DFT results

(10-10) RuCoCu surface [P-3m1], slab thickness = 6.7 Å by PBEsol => density of states within about 0.2 eV of the Fermi level 1.191 states/eV per atom, spin polarisation near the Fermi level -14.26 %, largest spin moment on one atom 1.700 μB